First-principles data

Q: What does r2SCAN+rVV10 give for perovskite CaTiO3 with 1 K for Ca and 1 Ta for Ti in 8 formula units (one quasi-random cell, stress-free, space group P1) (remark: not checked against measurements)?
A: The CN_eff(K) is 9.7, the maximum K displacement from the ideal position is 0.05 Å, the average bond length d$_{av}$ of Ti is 1.950 Å, the smallest nearest-neighbor distance around Ti is 1.849 Å, the CN_eff(Ti) is 5.9 and the maximum Ti displacement from the ideal position is 0.11 Å.